{"compound": "LiMn31Si8B12", "space_group": "Pm", "method": "r²SCAN", "density [g/cc]": 6.06, "energy relative to competing phases [meV/atom]": 81, "cohesive energy of the solid [eV atom⁻¹]": 4.41, "electronic density of states at the Fermi level N(EF) [per eV per atom]": 0.43}
{"compound": "L21 Ni2ZnGe", "method": "r²SCAN", "density [g/cc]": 8.99, "energy relative to competing phases [meV/atom]": 49, "cohesive energy of the solid [eV atom⁻¹]": 3.87, "electronic density of states at the Fermi level N(EF) [per eV per atom]": 0.44}
{"compound": "Nb-Mn-Be compound Nb15Mn16Be", "space_group": "Fm-3m", "method": "r²SCAN", "density [g/cc]": 8.48, "energy relative to competing phases [meV/atom]": 101, "cohesive energy of the solid [eV atom⁻¹]": 4.67, "electronic density of states at the Fermi level N(EF) [per eV per atom]": 0.44}
{"compound": "Ti2TaB6", "space_group": "R-3m", "method": "r²SCAN", "density [g/cc]": 7.23, "energy relative to competing phases [meV/atom]": -12, "cohesive energy of the solid [eV atom⁻¹]": 7.06, "electronic density of states at the Fermi level N(EF) [per eV per atom]": 0.22}
{"compound": "Rb5Ba3WSb3O16", "space_group": "P1", "method": "r²SCAN", "density [g/cc]": 4.95, "energy relative to competing phases [meV/atom]": 26, "cohesive energy of the solid [eV atom⁻¹]": 4.69}
{"compound": "Ba3Ge2Si2Te", "space_group": "I-42m", "method": "r2SCAN+rVV10", "density [g/cc]": 4.69, "energy relative to competing phases [meV/atom]": 42, "cohesive energy of the solid [eV atom⁻¹]": 4.27}
{"compound": "Nd7B8C8Te2SeS2", "space_group": "P1", "method": "r2SCAN+rVV10", "density [g/cc]": 6.18, "energy relative to competing phases [meV/atom]": 25, "electronic density of states at the Fermi level N(EF) [per eV per atom]": 0.15}
{"compound": "Zr19TiSnSb12N3", "space_group": "P312", "method": "r²SCAN", "density [g/cc]": 7.65, "energy relative to competing phases [meV/atom]": 62, "cohesive energy of the solid [eV atom⁻¹]": 5.42, "electronic density of states at the Fermi level N(EF) [per eV per atom]": 0.56}
{"compound": "Sn(BF4)F", "space_group": "P2_1", "method": "r2SCAN+rVV10", "density [g/cc]": 4.10, "energy relative to competing phases [meV/atom]": -12, "cohesive energy of the solid [eV atom⁻¹]": 4.87}
{"compound": "AuInO2F2", "space_group": "P2/m", "method": "optB86b-vdW", "density [g/cc]": 7.16, "energy relative to competing phases [meV/atom]": 71}
{"compound": "Ti-Ta-Al compound TiTa3Al8", "space_group": "P4/mmm", "method": "r²SCAN", "density [g/cc]": 7.03, "energy relative to competing phases [meV/atom]": 37, "cohesive energy of the solid [eV atom⁻¹]": 5.12, "electronic density of states at the Fermi level N(EF) [per eV per atom]": 0.23}
{"compound": "Lu-Hf compound Lu2Hf3", "space_group": "P2_1/m", "method": "r²SCAN", "density [g/cc]": 12.04, "energy relative to competing phases [meV/atom]": 51, "cohesive energy of the solid [eV atom⁻¹]": 5.50, "electronic density of states at the Fermi level N(EF) [per eV per atom]": 0.95}
{"compound": "BIT", "space_group": "Pc", "method": "r²SCAN", "density [g/cc]": 7.94, "energy relative to competing phases [meV/atom]": -17, "cohesive energy of the solid [eV atom⁻¹]": 5.30, "measured": "Bi4Ti3O12 (orthorhombic, Aea2): density 7.85 g/cm³"}
{"compound": "tantalum aluminum silicide TaAlSi", "space_group": "Fdd2", "method": "r2SCAN+rVV10", "density [g/cc]": 8.56, "energy relative to competing phases [meV/atom]": 71, "cohesive energy of the solid [eV atom⁻¹]": 6.02, "electronic density of states at the Fermi level N(EF) [per eV per atom]": 0.28}
{"compound": "lithium magnesium chloride Li2MgCl4", "space_group": "P4_122", "method": "r2SCAN+rVV10", "density [g/cc]": 2.16, "energy relative to competing phases [meV/atom]": -2, "cohesive energy of the solid [eV atom⁻¹]": 3.64}
{"compound": "scandium aluminum telluride ScAl3Te6", "space_group": "P-31c", "method": "r2SCAN+rVV10", "density [g/cc]": 3.83, "energy relative to competing phases [meV/atom]": 21, "cohesive energy of the solid [eV atom⁻¹]": 3.78}